When a (11-20) slab of Rb4BeP2 (approximately 9 Å thick, indexed in the unit cell of the ordered structure) is calculated with r2SCAN, the ionization energy is 2.55 eV.
We ran vdW-DF2 on a Ba dopant on a Cs site in monoclinic Cs2TaBr2I4 (C2/m) (1 out of 8) (remark: doubtful: it includes the strain energy of another functional's geometry) and found that its substitution energy is -0.55 eV.
We ran r2SCAN on monoclinic Mg4FePt5Pd4 (Cm) (middle dopant pair) and found that its density of states within about 0.4 eV of the Fermi level is 0.506 states/eV per atom, its spin polarisation near the Fermi level is -18.21 %, its net spin moment of the cell is 7.816 μB, its largest spin moment on one atom is 3.491 μB and its interaction energy of the pair (negative for attraction) is 1.000 eV.
We ran PBEsol on a Ga dopant on a Pt site in orthorhombic Y4PtAl3 (Pmm2) (1 out of 4) and found that its density of states within about 0.4 eV of the Fermi level is 0.867 states/eV per atom.
We ran GAM on the (100) facet of orthorhombic FeSO4 (ferrous sulfate) (Pmn21) (slab thickness = 5.9 Å) (remark: not the ground state) and found that its largest spin moment on one atom is 3.619 μB.
We ran PBEsol on trigonal Zr3NbAl2C2 (11-20) (P3m1) (slab thickness = 8.1 Å) and found that its density of states within about 0.2 eV of the Fermi level is 0.639 states/eV per atom.
When the (010) surface of MgPdGa (Pnma) (6.3 Å film) is calculated with r2SCAN, the work function is 4.09 eV.
When a neutral Sn monovacancy (next to 3 S and 3 Se) in trigonal TiSnSSe3 (P3m1) (cell size N_atoms = 36) is calculated with vdW-DF2, the calculated gap between filled and empty levels is 0.000 eV.
We ran PBEsol on a Ti dopant on a vanadium site (site 1 of 3) in monoclinic V3GaO8 (Cm) (dopant: Ti, 11.1%) and found that its net spin moment of the cell is 5 μB and its largest spin moment on one atom is 0.735 μB.
When Ge substituting for C (next to 3 Mo and 1 W) in W2MoSiC4 (P3m1) (1 in 16) is calculated with r2SCAN, the density of states within about 0.4 eV of the Fermi level is 0.431 states/eV per atom.
When a La dopant on a Ba site in tetragonal CsLi2BaBr5 (P4/mmm) (1 out of 4) is calculated with r²SCANh, the calculated widest gap near the Fermi level is 4.318 eV, the net spin moment of the cell is 1 μB and the largest spin moment on one atom is 0.406 μB.
We ran HSE06 on ScBi3O6 (P21/c) and found that its lattice constant a is 5.666 Å, its lattice constant b is 6.200 Å, its lattice constant c is 9.983 Å, its density is 8.752 g/cm³, its mean distance to the nearest neighbour is 2.163 Å and its β of the conventional cell is 123.8 °.
When Mg4AgGa5 (P4/mmm) is calculated with PET-OMat-S (machine-learned potential), the formation energy is -0.11 eV/atom.
We ran MS0 on rhombohedral Bi2SbTe (10-10) (R-3m) (slab thickness = 8.0 Å) (remark: doubtful: it includes the strain energy of another functional's geometry) and found that its surface energy is 0.38 J/m2.
We ran PET-OMat-S (machine-learned potential) on Y3Sb2S (P-3m1) and found that its lowest optical phonon at the zone centre (negative if imaginary) is 83.40 cm⁻¹.
When orthorhombic YScIr (Pnma) is calculated with PBEsol (remark: without LO-TO splitting), the highest zone-center phonon frequency is 252 cm-1.
When a (100) film of RhPd4Ni4 (about 8 Å thick (on the ordered crystal's own axes)) is calculated with HSE06, the calculated band gap is 0.00 eV.
We ran r2SCAN on tetragonal Cs2RuO2Cl4 (100) (I4/mmm) (slab thickness = 7.2 Å) and found that its electron affinity is 4.96 eV.
When LiO8 (P-1) is calculated with LDA (remark: doubtful: a missing or small moment may come from starting with too little spin, or none), the density of states within about 0.4 eV of the Fermi level is 0.325 states/eV per atom.
We ran PET-OMat-S (machine-learned potential) on an In dopant on a Si site in tetragonal Hf2TiSiO8 (I-4m2) (1 out of 4) and found that its substitution energy is 6.18 eV.
We ran vdW-DF2 on tetragonal Ru4Ir4Co (100) (I4/mmm) (slab thickness = 8.0 Å) and found that its density of states within about 0.2 eV of the Fermi level is 1.433 states/eV per atom, its spin polarisation near the Fermi level is -5.51 % and its largest spin moment on one atom is 0.625 μB.
We ran vdW-DF2 on a Pb dopant on an In site (next to 1 P and 3 S) in monoclinic In5P3S3 (Pm) (1 out of 15) (remark: doubtful: it includes the strain energy of another functional's geometry) and found that its substitution energy is 1.05 eV.
We ran MACE-MPA-0 (machine-learned potential) on monoclinic ordered MgSi0.5Ge0.5O3 (C2/m) and found that its shear modulus (Hill average) is 78.32 GPa, its Young's modulus (Hill average) is 205.7 GPa, its highest zone-centre vibration of the computed cell is 749.1 cm⁻¹, its energy of mixing from MgSiO3 and MgGeO3 in the Cmcm structure is 5.253 meV/atom, its Poisson's ratio (Hill average) is 0.313 and its longitudinal speed of sound in a polycrystal is 7.940 km/s.
We ran r2SCAN on the (100) surface of TaNbSn (I4mm) (5.3 Å film) and found that its surface energy is 2.27 J/m2.